Computed values

InPO4 in P3121, trigonal was studied in MS2 (remark: doubtful), where its harmonic mean of the directional hole effective masses equals 3.486 m0.